DFT results

compound & system & theory & remark & integrated spin density summed over all La sites [electrons] & integrated spin density summed over all O sites [electrons] & integrated spin density summed over all Si sites [electrons] & integrated spin density summed over all Zr sites [electrons] \\
\hline
A-type La2O3 & pair made of a substitutional Zr impurity at the La site and a substitutional Si impurity at the La site (Zr_La–Si_La), q = +1, S = 1/2, approximate Cs symmetry & HSE06 & this charge is never the stable one & 0.14 & 0.33 & 0.01 & 0.53 \\